First-principles data

hexagonal lanthanum(III) oxide (P-3m1), substitutional tin impurity at the lanthanum site (SnLa), spin state with total moment 0 μB for defect charge +1 and 1 μB for defect charge 0, metastable form of the defect at charge +1
functional: r²SCAN
remark: one charge is never the lowest (negative U); such values missed their lab check
0 K emission peak width (FWHM) for capture of a CBM electron by the +1 charge state: 0.50 eV

amorphous In-Zn-O with In:Zn = 5:1, In atom (neighbours O at 2.11, 2.14, 2.15, 2.23, 2.30 and 2.40 Å; nearest metal In at 3.21 Å), defect-free, melt-quenched sample 5
functional: r²SCAN ΔSCF
remark: not checked against measurements; a learned potential made the glass
In 3d core-level binding energy shift relative to the In average in the defect-free film: -0.04 eV

amorphous In-Zn-O with In:Zn = 1:1, 12 O atoms (those within 4 Å of the defect) at an O vacancy (charge +2; the missing O was bonded to 2 In and 2 Zn; nearest metals Zn at 2.1 Å, Zn at 2.2 Å, In at 2.3 Å, In at 2.8 Å and In at 3.3 Å)
functional: r²SCAN
remark: not checked against measurements; a learned potential made the glass; without the cell's charged background, about 0.2 eV higher per unit of positive charge
mean O 1s binding energy shift in the initial-state approximation, relative to the same atoms without the defect: 0.36 eV

zinc-blende gallium(III) antimonide (F-43m), substitutional oxygen impurity at the antimony site (OSb), charge +1, atom: Sb with 4 Ga at 2.60 to 2.68 Å, 5.0 Å from the defect
functional: r²SCAN ΔSCF
remark: such values missed their lab check, which had only other elements; one k-point can split like atoms by about 0.3 eV
Sb 3d XPS chemical shift relative to the defect-free host: 0.27 eV
initial-state component of the antimony 3d XPS chemical shift, referenced to the defect-free host: 0.27 eV
final-state term of the Sb 3d CLS (referenced to the defect-free bulk): 0.00 eV

Si3H8* → SiH3SiH2SiH2* + H* on Si-terminated C54-TiSi2(111) with 5.9 I/nm² preadsorbed, slab cell with a surface area of 1.36 nm²
functional: harmonic transition-state theory on RPBE//rev-vdW-DF2
remark: it may split as it lands; the layer has a lower arrangement that the search missed; the layer rearranges into a higher form than its reference, and a lower one may exist; the reactant is unbound in this method, so this means little
log10 of the forward rate constant in s⁻¹ at 200 °C: 0.0
log10 of the forward rate constant in s⁻¹ at 300 °C: 2.0
log10 of the forward rate constant in s⁻¹ at 400 °C: 3.3

NbP (I41md), free-standing 0.67 nm thick (100) film, 4 atomic layers, with 2.6 N atoms/nm² adsorbed in an ordered layer on the top face, 300 K, current along [001]
functional: PBEsol on rescaled r²SCAN geometries
remark: not checked against measurements; functionals differ widely on its moments
ballistic conductance per unit width at E − E_F = -0.2 eV: 1.11 G₀/nm
ballistic conductance per unit width at E − E_F = -0.1 eV: 1.58 G₀/nm
ballistic conductance per unit width at E − E_F = +0.1 eV: 2.19 G₀/nm
ballistic conductance per unit width at E − E_F = +0.2 eV: 2.03 G₀/nm

gas-phase dissociative ionization e⁻ + InCl2(NEtMe) → InCl(NEtMe) + Cl⁺ + 2 e⁻
functional: CCSD(T)//ωB97X-D3(BJ)
remark: not checked against measurements
thermodynamic energy threshold E_thr at 0 K: 16.65 eV

a single Na adatom on monolayer 1T-ZrS2
functional: transition-state theory on r²SCAN+rVV10
remark: this method missed its lab check on barriers; may depend on the cell and k-mesh; only a scale, as the barrier is under 3 kT
surface-diffusion hop rate per path, lowest-barrier direction, 400 °C: 2.4e+11 s⁻¹

amorphous Ga-Zn-O with Ga:Zn = 5:1, O atom (bonded to 3 Ga at 1.84 to 1.92 Å), defect-free, melt-quenched sample 8
functional: LAK on r²SCAN geometries
remark: such values missed their lab check; a learned potential made the glass
NQCC C_Q for ¹⁷O: 4.79 MHz

interstitial H near the interface of amorphous La2O3 on amorphous SiO2, 5.3 Å into the amorphous La2O3 from interface 2, bonded to 1 O at charge +1, bonded to 3 La at charge -1
functional: HSE06
remark: one site in one model; a metastable level; the H stays a proton, with its electrons on the stack's own atoms; not converged with the cell's size; this method missed its lab check
thermodynamic transition level ε(0/-1) relative to the valence band maximum of amorphous SiO2: 4.44 eV
E_c − E(0/-1), amorphous SiO2: 3.04 eV

amorphous In-Ga oxide (In:Ga = 1:1), O atom (bonded to 2 In and 1 Ga; 3.91 Å from the defect) at interstitial H (charge -1; as a hydroxyl; nearest metals In at 2.4 Å, Ga at 2.6 Å, In at 2.8 Å, Ga at 3.1 Å and Ga at 3.3 Å)
functional: HSE06 on r²SCAN geometries
remark: such values missed their lab check; a learned potential made the glass; metals trap two of the electrons, and in HSE06 such forms are almost never as stable as charge +1
NQCC C_Q for ¹⁷O: 5.96 MHz

P (isolated adatom) on HfO2 (monoclinic, bare (-111) face)
functional: HSE06//r²SCAN+rVV10
remark: the same calculation in r2SCAN+rVV10 missed its lab check on barriers
activation energy for adatom hopping along the easiest direction: 1.487 eV
ΔE_hop, second easiest direction: 1.733 eV

an O dangling bond (backed by one Al) near the interface of amorphous Al2O3 on monolayer WSe2, 1.1 Å into the amorphous Al2O3 from interface 2, total charge 0, reaction: O-H → bare O + H on a nearby anion
functional: RPBE
remark: one path at one site in one model; not checked against measurements
energy barrier from the initial state to the transition state: 0.81 eV
E_a,rev: 0.11 eV
energy of the final state relative to the initial state: 0.70 eV

amorphous Ga-Zn-O with Ga:Zn = 2:1, O atom (bonded to 3 Ga; 2.82 Å from the defect) at interstitial H (charge -1; as a hydroxyl; nearest metals Zn at 2.3 Å, Ga at 2.4 Å, Ga at 2.5 Å, Zn at 2.6 Å and Ga at 3.3 Å)
functional: HSE06 on r²SCAN geometries
remark: such values missed their lab check; a learned potential made the glass; it may ionize in a larger cell; metals trap two of the electrons
NQCC C_Q for ¹⁷O: 6.70 MHz

PH3 adsorbed on bare tetragonal SrTiO3(001), SrO-ended, coverage 0.83 per nm², intact
functional: r²SCAN+rVV10
remark: the real surface's reconstruction is left out
net charge of the adsorbed species by Bader partitioning: -0.04 e
adsorption-induced vacuum level shift: 0.06 eV

α-aluminium oxide (R-3c), substitutional calcium impurity at the aluminum site next to a substitutional zirconium impurity at the aluminum site (CaAl–ZrAl), charge -1, spin 1/2, about C3 symmetry, nucleus: Zr with 6 O at 2.07 to 2.14 Å, part of the defect and with the most spin
functional: DD-PBE0 on HSE06 geometries
remark: hardly checked against measurements for such a metal; the orbital term is left out, and may be large; the isotropic part lacks core polarization
⁹¹Zr dipolar hyperfine term T (A∥ = a_iso + 2T): -20.0 MHz